Calculated properties

Formula; Space group; Case; Method; M_tot per cell [Bohr magnetons]; Highest spin moment of any atom [Bohr magnetons]
B6P; R-3m; neutral Vac_P, supercell of 28 atoms; PBE+D3(BJ); 1; 0.323